tetragonal TaVC2 [P4/mmm, no. 123], neutral missing tantalum atom (Va_Ta), 32 atoms per supercell; PBEsol; D(E) averaged from about 0.4 eV below to about 0.4 eV above E_F: 0.419 states/eV per atom
orthorhombic CoNiB2 [Amm2, no. 38], neutral missing boron atom (VB) (site 2 of 2), 24 atoms per supercell; PBE; D(E) averaged from about 0.4 eV below to about 0.4 eV above E_F: 0.517 states/eV per atom
trigonal Hf2CN [P-3m1, no. 164]; PBEsol; D(E) averaged from about 0.4 eV below to about 0.4 eV above E_F: 0.295 states/eV per atom
pyrite-type RhSe2 [Pa-3, no. 205]; LDA; D(E) averaged from about 0.4 eV below to about 0.4 eV above E_F: 0.652 states/eV per atom
orthorhombic HfZr3NbC3N2 [Imm2, no. 44]; r2SCAN; D(E) averaged from about 0.4 eV below to about 0.4 eV above E_F: 0.263 states/eV per atom; excess enthalpy over a mechanical mixture of Imm2 Hf4NbC3N2 and Imm2 Zr4NbC3N2: 1.399 meV per atom
tetragonal ordered CuS0.5Te0.5 [P4mm, no. 99], antimony on the sulfur site (SbS), 12.5% Sb-doped; r²SCAN+D4; D(E) averaged from about 0.4 eV below to about 0.4 eV above E_F: 0.479 states/eV per atom
B2 NiAl [Pm-3m], neutral Al-on-Ni antisite, 32-atom cell; PBEsol; D(E) averaged from about 0.4 eV below to about 0.4 eV above E_F: 0.365 states/eV per atom
tetragonal NiCo2S4 [I41/amd, no. 141], palladium on the cobalt site (PdCo), substitution level 1/8; PBEsol; D(E) averaged from about 0.4 eV below to about 0.4 eV above E_F: 0.505 states/eV per atom
Ti [Im-3m]; PBE; D(E) averaged from about 0.4 eV below to about 0.4 eV above E_F: 2.295 states/eV per atom
hexagonal ordered TiSi0.5Ge0.5 [P-6m2, no. 187], neutral missing silicon atom (VSi), 36 atoms per supercell; TPSS; D(E) averaged from about 0.4 eV below to about 0.4 eV above E_F: 0.646 states/eV per atom
rhombohedral HfZr3C3N [R3m, no. 160], sodium on the hafnium site (NaHf), substitution level 1/4; PBEsol; D(E) averaged from about 0.4 eV below to about 0.4 eV above E_F: 0.175 states/eV per atom
Hf3VSe8, As substituting for Se (next to 3 Hf) in a sheet, 12.5% As; r2SCAN; D(E) averaged from about 0.4 eV below to about 0.4 eV above E_F: 0.363 states/eV per atom; spin polarisation of the electronic states near the Fermi level: 37.77 %; net μ_spin per cell: 1.01 μ_B; maximum spin magnetic moment on a single atom: 1.349 μ_B